Simulation summary

[r²SCAN] TiNiB (space group P-3m1, no. 164), in the TiAuB lattice: density of electronic states g(E) within roughly 0.2 eV on either side of the Fermi level = 0.669 states/eV per atom